Simulation summary

We ran RPBE on r²SCAN geometries on Be on Ta's site in amorphous Ta39Al14N47 (mean over sites) (remark: not checked against measurements; a learned potential made the glass; only 2 sites gave a value; sites were chosen for an easy hop of the host's atom) and found that its barrier to hop into a neighbouring Ta vacancy is 0.27 eV. We ran HSE06 on Y on Al's site next to interstitial O in α-Al2O3 in R-3c (charge +1, spin 1/2, about C1 symmetry, nucleus: O with 4 Al at 1.86 to 2.03 Å, 2.33 Å from the atom with the most spin) and found that its isotropic ¹⁷O hyperfine coupling a is -22.0 MHz, its axial ¹⁷O hyperfine coupling b (A∥ = a + 2b) is -17.7 MHz, its quadrupole coupling eQVzz/h of ¹⁷O is 1.74 MHz, its field-gradient asymmetry η is 0.47, its net spin on the atom (in its Voronoi cell) is 0.100 electrons and its net s spin on the atom (in its PAW sphere) is 0.003 electrons. When a short-circuited HfN(111)/Al0.75Y0.25N(0001)/HfN(111) capacitor with a wurtzite film and Hf-terminated electrodes (8 cation planes in the film, cation-ordered with zigzag chains of the minority species, lattice mismatch taken up by straining the rock-salt HfN, sharp-interface monodomain model) is calculated with r²SCAN+rVV10 (remark: not checked against measurements), the out-of-plane electric field in the film (negative if it opposes the polarization) is 2.8 MV/cm. When Rh(CH2CHCH2)3 on CH2CHCH2/Rh(111) at a precoverage of 1.9 CH2CHCH2/nm² (supercell area of 1.57 nm²) is calculated with rev-vdW-DF2 (remark: this method missed its lab check on clean surfaces), the adsorption energy (negative if bound) is -1.52 eV. When hexagonal ZnS in P6_3mc, No. 186 (hexagonal wurtzite, tensile loading parallel to [2-1-10], cell otherwise free to deform) is calculated with r2SCAN, the distance between the Zn-S neighbours that the load stretches most (at 0% tensile strain) is 2.335 Å, the distance between the Zn-S neighbours that the load stretches most (at 1% tensile strain) is 2.341 Å, the distance between the Zn-S neighbours that the load stretches most (at 2.5% tensile strain) is 2.350 Å, the distance between the Zn-S neighbours that the load stretches most (at 5% tensile strain) is 2.367 Å, the distance between the Zn-S neighbours that the load stretches most (at 7.5% tensile strain) is 2.387 Å and the distance between the Zn-S neighbours that the load stretches most (at 10% tensile strain) is 2.411 Å. We ran harmonic transition-state theory on RPBE//rev-vdW-DF2 on the reaction Hf(MeCp)2N* → Hf(MeCp)2* + N* on Hf/N-terminated HfN(100) (remark: the barrier may be far too high, as the path may not begin at the reactant's lowest pose) and found that its log10 of the backward rate constant in s⁻¹ (300 °C, per site at unit coverages) is 8.1. We ran HSE06 on a H interstitial defect next to a N substitutional on O in beta-Ga2O3 in C2/m, No. 12 (3-fold Ga-coordinated O site, mean distance 1.87 Å, total magnetic moment 1 μB for q = +1 and 0 μB for q = 0, metastable configuration for q = 0) (remark: one charge is never the lowest (negative U); such barriers missed their lab check, and real ones can be far lower) and found that its classical capture barrier from the configuration-coordinate curves (electron capture at charge +1) is 0.05 eV and its Marcus capture barrier (electron capture at charge +1) is 0.05 eV. We ran HSE06 on r²SCAN geometries on a Ga atom (neighbours O at 1.85, 1.86 and 1.88 Å; H at 1.55 Å; nearest metal Zn at 2.98 Å; 1.55 Å from the defect) at interstitial H (charge -1; as H on metal; nearest metals Ga at 1.5 Å, Zn at 2.0 Å, Ga at 3.0 Å, Ga at 3.3 Å and Ga at 3.3 Å) in amorphous Ga-Zn oxide (Ga:Zn = 5:1) (remark: such values missed their lab check; a learned potential made the glass; usually not the lowest form at this charge; includes a lasting rearrangement of the glass) and found that its quadrupole coupling C_Q of ⁷¹Ga is -24.9 MHz and its field-gradient asymmetry η is 0.26. We ran LAK on Ti_Hf in the Mo(110)–m-HfO2(010)–Mo(110) capacitor stack (2.6 Å from the outermost electrode layer at interface 1, site with 1 Mo + 5 O nearest neighbours, areal density 9.4×10¹³ cm⁻²) (remark: one site in one model) and found that its number of Bader electrons that the electrode gains from the defect is -0.19 and its Bader charge of the Ti atom is 2.03 e. When a Zn atom (bonded to 4 O; to 5 O without the defect; 3.76 Å from the defect) at an O vacancy holding one H (charge -1; as H on metal; the missing O was bonded to 2 In and 2 Zn; nearest metals Zn at 1.7 Å, In at 1.8 Å, Zn at 2.0 Å, In at 2.4 Å and In at 3.5 Å) in amorphous In-Ga-Zn oxide (In:Ga:Zn = 2:1:3) is calculated with HSE06 on r²SCAN geometries (remark: such values missed their lab check; a learned potential made the glass; it may ionize in a larger cell; metals trap two of the electrons, and in HSE06 such forms are almost never as stable as charge +1), the quadrupole coupling C_Q of ⁶⁷Zn is 15.0 MHz. We ran r²SCAN with a full core hole on an O atom (neighbours Ga at 1.89 Å (which has 4 O), Ga at 1.93 Å (5 O), In at 2.25 Å (6 O), Ga at 2.26 Å (5 O)) in indium gallium oxide (amorphous, 1 In per 5 Ga) (defect-free, melt-quenched sample 6, broadened by 1 eV, energy scale aligned to the experimental peak of ZnO) (remark: not checked against measurements; a learned potential made the glass) and found that its peak cross-section of the O K-edge absorption (1st of 3 peaks) is 1.38 Mb, its peak cross-section of the O K-edge absorption (2nd of 3 peaks) is 0.74 Mb and its peak cross-section of the O K-edge absorption (3rd of 3 peaks) is 0.76 Mb. When an interstitial H defect in the near-interface region of an amorphous Al2O3/monolayer WSe2 stack (0.4 Å on the monolayer WSe2 side of interface 2, bonded to 1 oxygen at charge +1 but to 1 aluminum at charge -1) is calculated with TASK (remark: one site in one model; includes a wider rearrangement of the stack; not converged with the cell's size; its depth differs with its charge; the same calculation in HSE06 missed its lab check), the transition level above valence band of monolayer WSe2 (+1/-1) is 1.18 eV. When a single Ti adatom on uncoated NiAl(110) is calculated with transition-state theory on rev-vdW-DF2 with r²SCAN+rVV10's prefactor (remark: the same calculation in r2SCAN+rVV10 missed its lab check on barriers), the rate per path of hopping in the second easiest direction (25 °C) is 4.2 s⁻¹, the rate per path of hopping in the second easiest direction (100 °C) is 1000 s⁻¹, the rate per path of hopping in the second easiest direction (250 °C) is 530000 s⁻¹ and the rate per path of hopping in the second easiest direction (400 °C) is 1.7e+07 s⁻¹. When gaseous Mo(NMe2) (name: (dimethylamido)molybdenum) is calculated with G0W0@ωB97X-D3(BJ)//ωB97X-D3(BJ) (remark: not checked against measurements), the binding energy of occupied level 7 (counted from the highest, with levels of like energy grouped) is 11.3 eV, the binding energy of occupied level 8 (counted from the highest, with levels of like energy grouped) is 12.8 eV, the binding energy of occupied level 9 (counted from the highest, with levels of like energy grouped) is 13.5 eV, the binding energy of occupied level 10 (counted from the highest, with levels of like energy grouped) is 14.8 eV, the binding energy of occupied level 11 (counted from the highest, with levels of like energy grouped) is 15.1 eV and the binding energy of occupied level 12 (counted from the highest, with levels of like energy grouped) is 15.4 eV. When a Zn substitutional on B in cubic BN in F-43m, No. 216 (charge 0, spin 1/2, about C3v symmetry, nucleus: Zn with 4 N at 1.80 to 1.86 Å, part of the defect, 1.86 Å from the atom with the most spin) is calculated with HSE06 (remark: the isotropic part lacks core polarization), the principal ⁶⁷Zn hyperfine value (smallest in size) is -13.4 MHz, the principal ⁶⁷Zn hyperfine value (middle in size) is -67.4 MHz and the principal ⁶⁷Zn hyperfine value (largest in size) is -67.4 MHz. We ran HSE06 on a Zr substitutional on Al next to a Mg substitutional on Al in AlN (energetically preferred configuration in each charge state) (remark: not checked against measurements) and found that its change in formation energy at a hydrostatic volume change of -1.5% (charge 0) is 251 meV, its change in formation energy at a hydrostatic volume change of +1.5% (charge 0) is -246 meV, its change in formation energy at -2% biaxial strain in the (001) plane (charge 0) is 676 meV, its change in formation energy at +2% biaxial strain in the (001) plane (charge 0) is -705 meV, its change in formation energy at -1% strain under uniaxial stress along [100] in the most favourable orientation (charge 0) is 116 meV and its change in formation energy at +1% strain under uniaxial stress along [100] in the most favourable orientation (charge 0) is -135 meV.